DFT results

RPBE//rev-vdW-DF2 gives the reaction Cu(CH3NC(CH3)NCH2)* → Cu* + CH3NC(CH3)NCH2* on Al-terminated θ-CuAl2(001) (remark: this method puts whole depositions too far uphill; the surface itself rearranges) a reaction energy (each species adsorbed separately) of -0.03 eV.
transition-state theory with Eckart tunneling on ωB97M-V//ωB97X-D3(BJ) predicts that IrCl₃ + HCl → IrHCl₄ (gas phase, oxidative addition) (remark: this method missed its lab check on rates; may be far slower at low pressure; strong spin-orbit coupling is left out) has a log10 of the reaction probability per collision (100 °C, high-pressure limit) of -6.6, a log10 of the reaction probability per collision (200 °C, high-pressure limit) of -6.1, a log10 of the reaction probability per collision (300 °C, high-pressure limit) of -5.7 and a log10 of the reaction probability per collision (400 °C, high-pressure limit) of -5.4.
harmonic transition-state theory on rev-vdW-DF2 predicts that the splitting of surface-bound HCHO into surface-bound CH₂ and O on the ruthenium (0001) surface already carrying 1.9 ethylcyclopentadienyl ligands per square nanometer (simulation cell of 1.59 nm² in the surface plane) (remark: this method missed its lab check on clean surfaces' barriers; any barrier to entering the layer is left out) has a log10 of the reaction probability per collision from the gas (300 °C, if the layer doesn't block it) of -0.6.
HSE06 + transition-state theory with a kT/h prefactor gives a dangling bond of Si3≡C• type near the SiO₂/4H-SiC(11-20) interface (0.8 Å into the 4H-SiC from interface 1, total charge 0, reaction: C• + H2 → C-H + H) (remark: one path at one site in one model; this method missed its lab check) a log10 of the zero-point-corrected forward rate per second (at 125 °C) of 10.2, a log10 of the zero-point-corrected forward rate per second (at 400 °C) of 11.5, a log10 of the zero-point-corrected reverse rate per second (at 125 °C) of 7.8 and a log10 of the zero-point-corrected reverse rate per second (at 400 °C) of 10.1.
r2SCAN+rVV10 predicts that the ligand transfer F* + SiHCl(CH3)2 → Cl* + SiHF(CH3)2, which hands Cl to a top Si atom (originally bonded to 3 O and 1 F) on low-cristobalite SiO₂(101) with 4.9 F per nm² (lateral cell area of 1.63 nm²) has a Cl-Si distance at the transition state (a bond that the reaction forms) of 2.34 Å, a Si-F distance at the transition state (a bond that the reaction forms) of 1.95 Å, a Si-Cl distance at the transition state (a bond that the reaction breaks) of 2.52 Å, a F-Si distance at the transition state (a bond that the reaction breaks) of 1.73 Å and a lower bound on the transition state's imaginary frequency of 165 cm-1.
r2SCAN+rVV10 predicts that perovskite (SrTiO₃)_4 containing 1 substitutional Hf at Ti positions (fully strained (001) epi film on SrRuO₃, SG P4, pc axes a ≤ b) (remark: not checked against measurements; functionals give different space groups; for one orientation of the dopants; omits the quantum motion that keeps real SrTiO3 non-polar; includes local shifts around the defects) has a mean polar displacement of Ti along a of 0.000 Å, a mean polar displacement of Ti along b of 0.000 Å and a mean polar displacement of Ti along c of 0.085 Å.
LAK on r2SCAN+rVV10 geometries gives 2H-MoS₂:N (P63/mmc, 6.25% S-site substitution, [N] = 2.3×10²¹ cm⁻³) (bulk layered host at its undoped r2SCAN+rVV10 lattice constants, regularly spaced neutral dopants, without spin-orbit effects) (remark: not checked against measurements; its carriers are neither clearly free nor bound) an energy of the conduction valley at K relative to the band edge (undoped host) of 0.039 eV and a change on doping in the energy of the conduction valley at K relative to the band edge of -0.258 eV.
PBE0-D3(BJ) gives the gas-phase reaction TaCl5(OH2) → TaCl5 + H2O (remark: not checked against measurements) a bond dissociation enthalpy at 298 K of 66.0 kJ/mol and a reaction entropy at 298 K and 1 bar of 129 J/(mol K).
r2SCAN gives an In atom (neighbours O at 2.11, 2.14, 2.19, 2.20, 2.21 and 2.38 Å; nearest metal Zn at 2.97 Å; 5.03 Å from the defect) at an O vacancy (charge +1; the missing O was bonded to 2 In and 2 Ga; nearest metals In at 2.1 Å, Ga at 2.3 Å, In at 2.3 Å, Ga at 2.4 Å and In at 3.0 Å) in In-Ga-Zn oxide (amorphous, 3:2:1 metal atomic ratio) (remark: not checked against measurements; a learned potential made the glass; it may ionize in a larger cell; this method's Ga and In couplings were 30 to 70% too small in two measured radicals; the isotropic part lacks core polarization; this form is never the stable one in HSE06) an isotropic ¹¹⁵In hyperfine coupling of 227 MHz, a principal ¹¹⁵In hyperfine value (smallest in size) of 226 MHz, a principal ¹¹⁵In hyperfine value (middle in size) of 227 MHz and a principal ¹¹⁵In hyperfine value (largest in size) of 229 MHz.
scalar-relativistic PBE0 gives a single gas-phase pair of neutral Si and Bi atoms (state: lowest found, energy reference: free atoms) (remark: not checked against measurements) an interaction energy (0.25 Å apart) of 10795.7 eV, an interaction energy (0.3 Å apart) of 6948.6 eV, an interaction energy (0.35 Å apart) of 4704.5 eV, an interaction energy (0.4 Å apart) of 3292.7 eV, an interaction energy (0.45 Å apart) of 2355.1 eV and an interaction energy (0.5 Å apart) of 1720.9 eV.
HSE06 on r2SCAN+rVV10 geometries gives 2L InSe in the parallel AbbA BccB structure (stacking read from the bottom up, capitals denote anions, perpendicular displacement field D/ε0, positive from bottom to top, ions clamped) (remark: not checked against measurements) a calculated band gap at -2 V/nm of 1.813 eV, a calculated band gap at 0 V/nm of 1.869 eV and a calculated band gap at 2 V/nm of 1.824 eV.
one-shot HSE06 on r2SCAN+rVV10 orbitals and geometries predicts that a slab model of the tetragonal HfO₂ (101) surface (P42/nmc, free-standing, 5 cation layers) (indexed to lattice parameters 3.6, 3.6 and 5.2 Å, clean slab with relaxed in-plane lattice vectors, areas of the bulk-truncated slab) (remark: not checked against measurements; the film left that phase as it relaxed, and what it became depends on the search; the k-mesh can miss a band edge) has an ionisation energy (mean of both faces) of 7.92 eV, an electron affinity (mean of both faces) of 1.90 eV and a calculated band gap (counting any surface states) of 6.01 eV.